{"formula": "BaFe2TiO6", "sg": "R-3c, #167", "xc": "PBE+U", "lattice constant a [Å]": 5.213, "lattice constant c [Å]": 37.65}
{"formula": "AuIn4", "sg": "C2/m", "case": "+1.6% uniaxial strain along [010]", "xc": "PBEsol", "lattice constant a [Å]": 6.124, "lattice constant b [Å]": 3.625, "lattice constant c [Å]": 11.04, "density [g/cm³]": 9.010, "mean distance to the nearest neighbour [Å]": 2.930, "shortest distance from Au to its first shell of neighbours [Å]": 2.804}
{"formula": "CdSn3O4", "sg": "Pmm2, #25", "xc": "r²SCAN+D3(BJ)", "lattice constant a [Å]": 3.744, "lattice constant b [Å]": 7.693, "lattice constant c [Å]": 4.663, "density [g/cm³]": 6.583, "mean distance to the nearest neighbour [Å]": 2.169}
{"formula": "RuCoNi2Si8", "sg": "P2/m, #10", "xc": "PBE", "lattice constant a [Å]": 6.752, "lattice constant b [Å]": 3.828, "lattice constant c [Å]": 6.766, "density [g/cm³]": 5.083, "mean distance to the nearest neighbour [Å]": 2.338, "β of the conventional cell [°]": 110.3}
{"formula": "RuCo3GeSi3", "sg": "R3, #146", "xc": "PBEsol", "lattice constant a [Å]": 6.353, "lattice constant c [Å]": 7.933, "density [g/cm³]": 7.810, "mean distance to the nearest neighbour [Å]": 2.330, "shortest distance from Si to its first shell of neighbours [Å]": 2.318, "longest distance from Si to its first shell of neighbours [Å]": 2.879}
{"formula": "VCo2NiSi2", "sg": "P2_1/m, #11", "xc": "PBEsol", "lattice constant a [Å]": 5.530, "lattice constant b [Å]": 3.544, "lattice constant c [Å]": 6.873, "density [g/cm³]": 6.995, "mean distance to the nearest neighbour [Å]": 2.288, "β of the conventional cell [°]": 90.20}
{"formula": "CaCdZn2O4", "sg": "Amm2", "case": "-1.5% biaxial strain in the (010) plane", "xc": "PBEsol", "lattice constant a [Å]": 3.383, "lattice constant b [Å]": 8.064, "lattice constant c [Å]": 8.527, "density [g/cm³]": 4.958, "mean distance to the nearest neighbour [Å]": 2.015, "shortest distance from Zn to its first shell of neighbours [Å]": 1.968}
{"formula": "Sr6CN2Te", "sg": "P4/mmm", "case": "at 4 GPa", "xc": "PBEsol", "lattice constant a [Å]": 4.885, "lattice constant c [Å]": 9.875, "density [g/cm³]": 4.885, "mean distance to the nearest neighbour [Å]": 2.640, "shortest distance from N to its first shell of neighbours [Å]": 2.440, "longest distance from N to its first shell of neighbours [Å]": 2.498}
{"formula": "ZrSi2O6", "sg": "C222, #21", "case": "-1% uniaxial strain along [010]", "xc": "PBEsol", "lattice constant a [Å]": 5.194, "lattice constant b [Å]": 9.820, "lattice constant c [Å]": 6.046, "density [g/cm³]": 2.621, "mean distance to the nearest neighbour [Å]": 1.659, "shortest distance from Zr to its first shell of neighbours [Å]": 1.946}
{"formula": "LaNiIn2", "sg": "Cmmm, #65", "xc": "PBEsol", "lattice constant a [Å]": 4.506, "lattice constant b [Å]": 18.64, "lattice constant c [Å]": 4.393, "density [g/cm³]": 7.692, "mean distance to the nearest neighbour [Å]": 2.744}
{"formula": "Hf3Nb4C3N4", "sg": "Cm, #8", "xc": "r2SCAN", "lattice constant a [Å]": 10.57, "lattice constant b [Å]": 3.192, "lattice constant c [Å]": 9.499, "density [g/cm³]": 10.40, "mean distance to the nearest neighbour [Å]": 2.209, "β of the conventional cell [°]": 95.54}
{"formula": "ordered Cd0.25Hg0.25Zn0.5Te", "sg": "Cm, #8", "case": "+3% uniaxial strain along [010]", "xc": "PBE", "lattice constant a [Å]": 16.65, "lattice constant b [Å]": 4.651, "lattice constant c [Å]": 7.747, "density [g/cm³]": 5.949, "mean distance to the nearest neighbour [Å]": 2.734, "shortest distance from Cd to its first shell of neighbours [Å]": 2.845}
{"formula": "Mn2Ir3Cu3", "sg": "P-4m2, #115", "case": "at 15 GPa", "xc": "PBEsol", "lattice constant a [Å]": 3.633, "lattice constant c [Å]": 7.273, "density [g/cm³]": 15.18, "mean distance to the nearest neighbour [Å]": 2.537}
{"formula": "Mg2AgCd", "sg": "Fm-3m", "case": "at 2 GPa", "xc": "PBEsol", "lattice constant a [Å]": 6.647, "density [g/cm³]": 6.083, "mean distance to the nearest neighbour [Å]": 2.878, "shortest distance from Cd to its first shell of neighbours [Å]": 2.878, "longest distance from Cd to its first shell of neighbours [Å]": 2.878, "change in volume [%]": -2.952}
{"formula": "RbCr3P5O19", "sg": "Cm", "xc": "PBE+U", "lattice constant a [Å]": 9.375, "lattice constant b [Å]": 14.14, "lattice constant c [Å]": 6.327, "β of the conventional cell [°]": 106.1}
{"formula": "CoPd2NiGe4", "sg": "Pm, #6", "xc": "PBE", "lattice constant a [Å]": 5.614, "lattice constant b [Å]": 3.446, "lattice constant c [Å]": 6.183, "density [g/cm³]": 8.621, "mean distance to the nearest neighbour [Å]": 2.410, "β of the conventional cell [°]": 90.03}
{"formula": "ordered W0.5Mo0.5", "sg": "Cmmm, #65", "case": "+1% biaxial strain in the (100) plane", "xc": "PBEsol", "lattice constant a [Å]": 3.121, "lattice constant b [Å]": 4.487, "lattice constant c [Å]": 4.498, "density [g/cm³]": 14.75, "mean distance to the nearest neighbour [Å]": 2.733, "shortest distance from W to its first shell of neighbours [Å]": 2.733}
{"formula": "ordered Ga0.375Al0.625As", "sg": "P3m1, #156", "case": "P3m1 order with 25% unlike pairs", "xc": "r2SCAN", "lattice constant a [Å]": 4.002, "lattice constant c [Å]": 26.34, "density [g/cm³]": 4.288, "mean distance to the nearest neighbour [Å]": 2.454}
{"formula": "NaCuZnO2", "sg": "I4mm, #107", "case": "at 7.5 GPa", "xc": "PBEsol", "lattice constant a [Å]": 3.083, "lattice constant c [Å]": 11.82, "density [g/cm³]": 5.435, "mean distance to the nearest neighbour [Å]": 1.928, "mean distance from the Cu site to its 5 nearest neighbours [Å]": 2.184}
{"formula": "Zr3NbC4", "sg": "R-3m, #166", "case": "-1% biaxial strain in the (0001) plane", "xc": "r2SCAN", "lattice constant a [Å]": 3.253, "lattice constant c [Å]": 32.44, "density [g/cm³]": 6.947, "mean distance to the nearest neighbour [Å]": 2.300, "shortest distance from C to its first shell of neighbours [Å]": 2.263, "longest distance from C to its first shell of neighbours [Å]": 2.344}
{"formula": "PtPdCo2Si4", "sg": "Pm, #6", "case": "-2% uniaxial strain along [010]", "xc": "PBE", "lattice constant a [Å]": 5.347, "lattice constant b [Å]": 3.348, "lattice constant c [Å]": 5.981, "density [g/cm³]": 8.245, "mean distance to the nearest neighbour [Å]": 2.325, "shortest distance from Pt to its first shell of neighbours [Å]": 2.435}
{"formula": "RbBiO3", "sg": "Pm-3m, #221", "xc": "PBEsol", "lattice constant a [Å]": 4.264, "density [g/cm³]": 7.335, "mean distance to the nearest neighbour [Å]": 2.309, "shortest distance from Bi to its first shell of neighbours [Å]": 2.132, "longest distance from Bi to its first shell of neighbours [Å]": 2.132}
{"formula": "Hf2WVO8", "sg": "C2/m, #12", "case": "-1% biaxial strain in the (001) plane", "xc": "PBE", "lattice constant a [Å]": 9.509, "lattice constant b [Å]": 6.206, "lattice constant c [Å]": 4.861, "density [g/cm³]": 8.333, "mean distance to the nearest neighbour [Å]": 2.000, "shortest distance from W to its first shell of neighbours [Å]": 1.952}
{"formula": "Nb2O5", "sg": "Pbam, #55", "case": "at 10 GPa", "experiment": "Nb2O5 (phase not stated) at ambient pressure: density 4.55 g/cm³", "xc": "PBEsol", "lattice constant a [Å]": 6.115, "lattice constant b [Å]": 7.187, "lattice constant c [Å]": 3.689, "density [g/cm³]": 5.444, "mean distance to the nearest neighbour [Å]": 1.925, "mean distance from the Nb site to its 6 nearest neighbours [Å]": 1.956}
{"formula": "ordered Ga0.4Al0.6P0.2Sb0.8", "sg": "R3m, #160", "case": "-1% biaxial strain in the (0001) plane", "xc": "r2SCAN", "lattice constant a [Å]": 4.216, "lattice constant c [Å]": 52.46, "density [g/cm³]": 4.555, "mean distance to the nearest neighbour [Å]": 2.558, "shortest distance from Ga to its first shell of neighbours [Å]": 2.608, "longest distance from Ga to its first shell of neighbours [Å]": 2.644}
{"formula": "InCl", "sg": "Cmcm, #63", "experiment": "density 4.18 g/cm³ (red form)", "xc": "PBEsol", "lattice constant a [Å]": 4.245, "lattice constant b [Å]": 11.89, "lattice constant c [Å]": 4.366, "density [g/cm³]": 4.529, "mean distance to the nearest neighbour [Å]": 2.828, "shortest distance from In to its first shell of neighbours [Å]": 2.828}
{"formula": "Mg3SSeTe", "sg": "P3m1, #156", "case": "-0.5% uniaxial strain along [11-20]", "xc": "PBE", "lattice constant a [Å]": 4.279, "lattice constant c [Å]": 10.56, "density [g/cm³]": 3.101, "mean distance to the nearest neighbour [Å]": 2.566, "shortest distance from Te to its first shell of neighbours [Å]": 2.729, "longest distance from Te to its first shell of neighbours [Å]": 2.804}
{"formula": "In2AuSb3", "sg": "P-3m1, #164", "xc": "PBEsol", "lattice constant a [Å]": 4.216, "lattice constant c [Å]": 10.13, "density [g/cm³]": 8.434, "mean distance to the nearest neighbour [Å]": 2.886}
{"formula": "Ta2NbMoP4", "sg": "P3m1, #156", "case": "+4.5% biaxial strain in the (0001) plane", "xc": "r2SCAN", "lattice constant a [Å]": 3.452, "lattice constant c [Å]": 12.72, "density [g/cm³]": 8.538, "mean distance to the nearest neighbour [Å]": 2.542, "shortest distance from Mo to its first shell of neighbours [Å]": 2.509, "longest distance from Mo to its first shell of neighbours [Å]": 2.509}
{"formula": "Al5BN6", "sg": "P3m1, #156", "xc": "r2SCAN", "lattice constant a [Å]": 3.032, "lattice constant c [Å]": 14.62, "density [g/cm³]": 3.278, "mean distance to the nearest neighbour [Å]": 1.801}
{"formula": "Li2PbSn", "sg": "P4/mmm", "case": "-3% uniaxial strain along [110]", "xc": "PBE", "lattice constant a [Å]": 4.904, "lattice constant c [Å]": 3.553, "density [g/cm³]": 6.606, "mean distance to the nearest neighbour [Å]": 3.028, "shortest distance from Pb to its first shell of neighbours [Å]": 3.028, "longest distance from Pb to its first shell of neighbours [Å]": 3.028}
{"formula": "NbSiC2", "sg": "P3m1, #156", "case": "-2% uniaxial strain along [11-20]", "xc": "PBEsol", "lattice constant a [Å]": 3.197, "lattice constant c [Å]": 21.86, "density [g/cm³]": 5.038, "mean distance to the nearest neighbour [Å]": 1.958, "shortest distance from C to its first shell of neighbours [Å]": 1.890, "longest distance from C to its first shell of neighbours [Å]": 2.163}